First-principles data

Formula & Symmetry & Functional & Result \\
\hline
MnPd7Ge2 & I4/mmm & r2SCAN & N(E$_F$) 0.33 per eV per atom \\
Al2 Cu2 Ni1 Pd1 Ti2 & #115 & r2SCAN & ρ × λ (worst axis) 18.4 ×10⁻¹⁶ Ω m² \\
ordered SrZn$_2$Ga$_{0.5}$Al$_{1.5}$ & #115 & r2SCAN & modulus of elasticity in shear 35.1 GPa; Young's modulus 87.7 GPa; Poisson's coefficient ν 0.25; volumetric mass density 4.75 g/cc; bulk modulus under hydrostatic loading 58.2 GPa; universal anisotropy 0.30 \\
Co1 Ir2 Y8 & #12 & r2SCAN & EFG V$_{zz}$ (Co) 2.92 ×10²¹ V/m²; Co quadrupolar asymmetry parameter η$_Q$ 0.76; magnitude of the Co quadrupole coupling constant 29.7 MHz; Co NQR frequency ν$_{NQR}$ (highest line) 5.97 MHz \\
C2 La2 Mn1 & #12 & r2SCAN & occupied C 2p band centre relative to E$_F$ -2.65 eV \\
C6 Cr22 Mo1 & #225 & r2SCAN & largest sphere-integrated spin magnetisation 2.31 μB \\
Cs1 H1 & #63 & r2SCAN+rVV10 & EFG V$_{zz}$ (Cs) -4.03 ×10²¹ V/m²; Cs quadrupolar asymmetry parameter η$_Q$ 0.80; magnitude of the Cs quadrupole coupling constant 0.335 MHz; Cs NQR frequency ν$_{NQR}$ (highest line) 0.067 MHz; EFG V$_{zz}$ (H) 0.014 ×10²¹ V/m²; H quadrupolar asymmetry parameter η$_Q$ 0.82 \\
Ge3 Pd5 Y2 & #36 & r2SCAN & N(E$_F$) 0.38 per eV per atom \\